Simulation summary

CuC2NH2Br, sheet; MGGAC; electron affinity (EA) 3.70 eV
ScNiNO (Pmmm), neutral H interstitial, 32-atom supercell; DFT (PBEsol); maximum host-atom displacement Δr_max 0.254 Å
Pt2Pd9Ag (P4/mmm); HISS; density of states within about 0.4 eV of the Fermi energy 0.878 states/eV per atom
ZrNb2Si2C5 (P3m1), Sn substituting for C (next to 4 Nb), 1 in every 20 substituted; WC; density of states within about 0.4 eV of the Fermi energy 0.272 states/eV per atom
TaCo3 (I4/mmm), (100) surface, 3.6 Å film; HSE12s (remark: doubtful); workfunction 4.02 eV
benitoite-type BaSi4O9, H substituting for O (3-fold site), 1 in every 18 substituted; hybrid DFT (HSE06); computed max. energy gap near EF 5.204 eV; computed energy gap between occupied and unoccupied states 0.617 eV; net spin magnetic moment per cell 1 Bohr magnetons; largest atomic spin magnetic moment 0.068 Bohr magnetons
Mg2SnGeO6 (C2/m); DFT (r2SCAN) (remark: doubtful: two programs disagree under PBEsol); computed band gap Eg 3.14 eV
fcc Cu, substitutional Cd, 1 in every 27 substituted; N12 (remark: doubtful); density of states within about 0.4 eV of the Fermi energy 0.249 states/eV per atom
Sc6Si2GeBr6 (C2/m); vdW-DF-C09; computed band gap Eg 0.00 eV
Rh2Ga5 (P-1), neutral B interstitial, 28-site supercell, μ_Ga at the Ga-rich limit; DFT (PBEsol); defect formation energy 1.98 eV
Pt5NiAs (Pmmm), P substituting for As, 1 in every 4 substituted; hybrid DFT (HSE06); net spin magnetic moment per cell 0.000 Bohr magnetons
Tl4ZrTe4(110) surface (C2/m), 8.1 Å thick layer; HISS+SOC; electron affinity (EA) 3.43 eV
Ca2LaTaO6 (C2/m); SevenNet-0 (machine-learned potential); E_form -3.13 eV/atom
CdSnPSb (P1), Pb substituting for Sn, 1 in every 10 substituted; r2SCAN+SOC (remark: doubtful: it includes the strain energy of another functional's geometry); substitution energy E_sub 0.56 eV
YB (R-3m), neutral B-site vacancy, 28-site supercell, μ_B at the B-rich limit; DFT (PBEsol); defect formation energy 2.61 eV
Ti4W4C5 (R3m); r2SCAN+SOC; density of states within about 0.4 eV of the Fermi energy 0.443 states/eV per atom
SrZrO3 (Pnma), In substituting for Sr, 1 in 8; DFT (PBEsol); computed max. energy gap near EF 1.957 eV; computed energy gap between occupied and unoccupied states 0.376 eV
Mo6CuPt (Pm-3); DFT (PBEsol) (remark: doubtful); density of states within about 0.4 eV of the Fermi energy 0.911 states/eV per atom
V3PO7 (R3m); SevenNet-l3i5 (machine-learned potential) (remark: without LO-TO splitting); ω_max(Γ) 986 cm^-1
MgPtPd4(010) surface (Cmmm), 11.6 Å thick layer; HISS; computed band gap Eg 0.00 eV
double perovskite La2MnNiO6(010) surface (P2_1/c), 5.4 Å thick layer; hybrid DFT (HSE06); largest atomic spin magnetic moment 2.684 Bohr magnetons
Mn5FeGe3 (P6_3/mcm), neutral Fe-site vacancy, 36-atom supercell; DFT (LDA); density of states within about 0.4 eV of the Fermi energy 0.805 states/eV per atom; spin polarization around the Fermi energy -27.84 %; net spin magnetic moment per cell 65.3 Bohr magnetons; largest atomic spin magnetic moment 3.277 Bohr magnetons
Hg5SeTe4(100) surface (I-4), 20.3 Å thick layer; DFT (LDA); electron affinity (EA) 4.77 eV
GeSi7C7Sn (Pmm2), neutral C interstitial, 32-atom cell; DFT (PBEsol); density of states within about 0.4 eV of the Fermi energy 0.206 states/eV per atom
Mg3Y2Cu (P63/mmc); hybrid DFT (HSE06) (remark: doubtful: it includes the strain energy of another functional's geometry); E_form -0.08 eV/atom
Ca3FeO4 (Pm-3m); DFT (r2SCAN); atomic volume 12.7 Å^3/atom
Ti3MoC3(001) surface (Cmcm), 8.6 Å thick layer; DFT (PBEsol); workfunction 4.23 eV
Ca3CrN3(001) surface (Cmcm), 5.0 Å thick layer; DFT (r2SCAN); mean nearest-neighbor separation 2.028 Å; height difference between the highest and lowest nuclei in the film 2.618 Å; smallest interatomic separation 1.734 Å
YScTe (P4/nmm), neutral Sc-site vacancy, supercell size: 24 atoms, reference: pure elements; hybrid DFT (HSE06) (remark: doubtful: it includes the strain energy of another functional's geometry); defect formation energy -0.24 eV
BaIrGa2 (P63/mmc), (10-10) surface, 11.1 Å film; DFT (PBEsol); workfunction 3.20 eV
Sr2GeAs2 (P2_1/c); HSEsol; median ħω of optical transitions 3.624 eV
HfFeNiSi2 (I-4m2); DFT (r2SCAN); incompressibility 200 GPa